Simulation summary

Task: estimate the r²SCAN result for MnRhAl2 (P4/mmm).
Answer: average atomic basin volume of manganese from Bader analysis 14.9 Å^3, average atomic basin volume of rhodium from Bader analysis 24.1 Å^3 and average atomic basin volume of aluminum from Bader analysis 7.6 Å^3

Q: What does r²SCAN give for Nb8KO14 (No. 55)?
A: The average Bader charge of K is 0.86 e, the average Bader charge of Nb is 2.07 e and the average Bader charge of O is -1.25 e.

Task: estimate the r²SCAN result for CdPbK2F6 (No. 14).
Answer: Cd-site Vzz 1.36 ×10²¹ V/m² and (Vxx − Vyy)/Vzz at the Cd site 0.65

Q: What does r2SCAN+rVV10 shifted to the HSE06 gap give for C5H5CoN5O3 (No. 2)?
A: The calculated absorption onset relative to the band gap is 0.02 eV, the E_onset (direct absorption, α = 10/μm) is 2.99 eV, the direct optical absorption coefficient α at λ = 589 nm is 0.00 per μm and the theoretical maximum power conversion efficiency of a 0.5 μm thick solar cell from direct absorption is 8.5 %.

Q: What does r²SCAN give for Ga9KCs2 (No. 119)?
A: The r2SCAN Eg w/o SOC is 0.38 eV.

Q: What does r2SCAN+rVV10 give for K4AuI3 (Cmmm)?
A: The average Bader charge of K is 0.82 e, the average Bader charge of Au is -0.82 e and the average Bader charge of I is -0.82 e.

Q: What does r2SCAN+U give for V(SO4)2 (vanadium disulfate) (No. 1)?
A: The conduction-band effective mass is 6.50 m_0.

Task: estimate the r²SCAN result for GaZn3Pt2Ca2 (No. 8).
Answer: Ga-site Vzz 4.03 ×10²¹ V/m², (Vxx − Vyy)/Vzz at the Ga site 0.48, Ga quadrupolar coupling constant CQ (absolute value) 16.7 MHz and highest ν_NQR(Ga) 8.66 MHz